Si2C6H18S (C2/c) | r2SCAN | net moment 0.00 μB per atom